First-principles data

Task: estimate the DFT-LDA result for Ga7N2P5 [R3m] (+0.5% (0001) biaxial strain).
Answer: volume 17.4 Å³ per atom

Task: estimate the AM05 result for MnNaAs [P4/nmm] (remark: not the ground state).
Answer: net spin moment 0.63 μB per atom

Task: estimate the DFT (r2SCAN) result for α-NiS (-1.2% (0001) biaxial strain).
Answer: lowest zone-centre optic mode frequency (negative when imaginary) 106.2 cm-1

Task: estimate the PW91 result for NaI [Pm-3m].
Answer: conduction-band effective mass 0.25 m0

Task: estimate the DFT (r2SCAN) result for TiWO4 [Cmmm] (+1.5% (001) biaxial strain).
Answer: density of states within about 0.2 eV of the Fermi energy 0.579 states/eV per atom

Task: estimate the PBE+D3 result for tetragonal InLiO2 (-3.6% (001) biaxial strain).
Answer: elastic strain energy 21.50 meV atom⁻¹ and average in-plane stress (tensile positive) -7.979 GPa

Task: estimate the DFT-LDA result for berlinite (AlPO4) (-1.5% uniaxial strain parallel to [11-20]).
Answer: theoretical lowest direct bandgap 5.912 eV

Q: What does optB88-vdW give for In2NP [R3m]?
A: The theoretical bandgap is 0.00 eV.